Computed values

Ti2CO (R-3m), (11-20) slab, slab thickness = 7.5 Å / RPBE / theoretical VBM–CBM gap: 0.00 eV